DFT results

When W2CrAlN2 (No. 99) ((001)-plane biaxial strain: -1.5%) is calculated with DFT (r2SCAN), the average DOS within approximately ±0.2 eV of the Fermi level is 0.541 states/eV per atom.

We ran DFT (PBE) on HfNbC2 (No. 123) and found that its formation energy is -0.82 eV atom⁻¹.

When Heusler MnFe2Al (No. 225) is calculated with DFT (PBE), the formation energy is -0.19 eV atom⁻¹.

We ran PBE+D3(BJ) on Pt4Se5Te3 (P3m1) (+1% uniaxial strain along [1-100]) and found that its average DOS within approximately ±0.4 eV of the Fermi level is 0.328 states/eV per atom, its strain energy is 0.805 meV/atom and its axial stress under uniaxial loading (tensile positive) is 1.246 GPa.

When Ni2Cu2N (P4/mmm) is calculated with DFT (PBEsol) (remark: without LO-TO splitting), the top zone-centre optical mode is 700 cm-1.

We ran PET-OMat-S (machine-learned potential) on BaTlSiH (No. 156) and found that its formation energy is -0.18 eV atom⁻¹.

We ran DFT (LDA) on CuCdZn4O6 (R3) and found that its maximum spin magnetic moment on a single atom is 0.534 Bohr magnetons.

We ran SevenNet-l3i5 (machine-learned potential) on ordered Cd0.75Zn0.25F2 (No. 65) and found that its volume is 15.0 Å³ per atom.

When GeV3C3Sn (No. 25) is calculated with DFT (LDA), the average DOS within approximately ±0.2 eV of the Fermi level is 0.588 states/eV per atom.

When a two-dimensional structure of GeSb2Se4 (uniaxially strained in-plane by +1%, normal to a shortest lattice vector) is calculated with DFT (LDA) (remark: doubtful), the IP is 4.92 eV.

We ran vdW-DF-cx on Li2TaNbO6 (No. 146) ((11-20) in-plane biaxial strain of -2.25%, no out-of-plane cell relaxation) (remark: doubtful) and found that its directional harmonic mean hole mass ⟨1/mh*⟩⁻¹ is 2.241 mₑ.

When Mn (No. 69) (under 20 GPa) is calculated with DFT (PBEsol), the net spin moment is 0.00 Bohr magnetons per atom.

We ran DFT (PBE) on CaSrZr2O6 (No. 65) and found that its directional harmonic mean hole mass ⟨1/mh*⟩⁻¹ is 1.293 mₑ and its energy relative to the Amm2 phase is -33.57 meV/atom.

When NbC (No. 225) (cell parameters taken from VC) is calculated with DFT (PBEsol), the mean nearest-neighbor separation is 2.060 Å and the average distance from the Nb site to its 6 nearest neighbors is 2.060 Å.

We ran DFT (PBE) on ZrTi3Si2Ge2 (No. 6) (under 16 GPa) and found that its average DOS within approximately ±0.2 eV of the Fermi level is 0.355 states/eV per atom.

When LuSe (No. 216) is calculated with DFT (r2SCAN) (remark: doubtful: it includes the strain energy of another functional's geometry), the ΔE relative to the B1 phase is 357.1 meV/atom.

We ran DFT (PBE) on CoNiB2 (No. 31) (-1.5% uniaxial deformation along [100]) and found that its distance from Co to its farthest first-shell neighbor is 2.134 Å and its mean transverse normal strain is 0.506 %.

When ZrTiN2 (R-3m) is calculated with DFT (r2SCAN), the formation energy is -1.94 eV atom⁻¹.

When Y2PF3 (No. 65) (under 6 GPa) is calculated with DFT (PBEsol), the volume is 21.5 Å³ per atom.

When Sn2Ge2SeTe3 (Cm) is calculated with GLLB-SC, the calculated direct band gap is 0.718 eV.

When MnFeNiAl (F-43m) is calculated with SCAN, the maximum spin magnetic moment on a single atom is 2.921 Bohr magnetons.

We ran DFT (PBEsol) on LiFeS2O8 (No. 12) ((100) in-plane biaxial strain of +1.5%, no out-of-plane cell relaxation) and found that its net spin moment is 0.42 Bohr magnetons per atom.

We ran DFT (PBE) on Si2GeO6 (No. 21) ((001)-plane biaxial strain: -2.4%) and found that its average of the two in-plane principal stresses (tension taken as positive) is -2.830 GPa.

When Sr3SiSe (No. 156) is calculated with MACE-MPA-0 (machine-learned potential), the volume is 35.3 Å³ per atom.